DFT results

LaAlF6 (space group R-3)
functional: r2SCAN+rVV10
volumetric mass density: 5.20 g cm⁻³
E_compound − E_competing phases: 31 meV/atom
E_coh: 5.86 eV/atom

Ba2Bi3 (space group Immm)
functional: PBE
volumetric mass density: 7.53 g cm⁻³
E_compound − E_competing phases: -34 meV/atom
E_coh: 3.06 eV/atom
N(E_F): 0.49 per eV per atom

Mg3HgTe4 (space group P-43m)
functional: r2SCAN+rVV10
formation energy: -0.73 eV/atom

Bi5VO8(AsO4)2 (space group P2)
functional: r2SCAN+rVV10
magnetic moment: 0.00 μ_B/atom